Simulation summary

compound; symmetry; functional; E_form [eV per atom]
RbCaI3; Pnma; DFT-PBEsol; -1.77